| Crystal | Space group | System | Theory | D(E) averaged from about 0.2 eV below to about 0.2 eV above E$_{F}$ [states/eV per atom] |
|---|---|---|---|---|
| C$_{2}$SiW | Pmn2$_{1}$, #31 | - | r²SCAN | 0.440 |
| CoPdSi$_{2}$ | P2$_{1}$, #4 | (100) facet, 13.8 Å thick | GGA-PBEsol | 0.474 |